Within PET-MAD-S 1.6+D3(BJ) (machine-learned potential), C48H20I4 [#2] is found to have a heat of formation of 0.0 eV atom⁻¹.
Mn3Pd5 [#123] (magnetic ordering: ferromagnetic) was studied in r2SCAN, where its heat of formation equals -0.4 eV atom⁻¹.
Within r2SCAN, Bi2SbSe4 [Imma] is found to have a heat of formation of -0.3 eV atom⁻¹.
Rb2InBiI6 [Fm-3m] was studied in LAK (remark: doubtful: it includes the strain energy of another functional's geometry), where its heat of formation equals -1.1 eV atom⁻¹.
Within PET-MAD-S 1.6 (machine-learned potential), Na2PbSe4Si [#121] is found to have a heat of formation of -0.8 eV atom⁻¹.
Mn7Os [#139] was studied in r2SCAN (remark: doubtful: it includes the strain energy of another functional's geometry), where its heat of formation equals 0.2 eV atom⁻¹.
Within MACE-MPA-0 (machine-learned potential), CsInCl3 [Pm-3m] is found to have a heat of formation of -1.5 eV atom⁻¹.
TiMnRh2 [Pmmm] was studied in r2SCAN (remark: doubtful: it includes the strain energy of another functional's geometry), where its heat of formation equals -0.7 eV atom⁻¹.